Simulation summary

According to DFT-PBEsol, CaPb₄Se₅ (I4/m, #87) has a volume per atom of 27.9 Å^3/atom.

According to DFT-PBEsol, Hg3BeSeTe3 (Pmm2) has a bulk modulus B of 48 GPa.

According to DFT-r2SCAN, Ba2STe (R-3m) has a calculated E_gap of 1.96 eV.

At the DFT (LDA) level, Pb2Sn2HgTe5 (Cm) shows a calculated E_gap of 0.15 eV.